First-principles data

HfZr$_4$N (C2/c, No. 15) by r2SCAN → states at the Fermi level per eV per atom of its element (Hf 5d) 0.64, states at the Fermi level per eV per atom of its element (Zr 4d) 0.64, states at the Fermi level per eV per atom of its element (N 2p) 0.068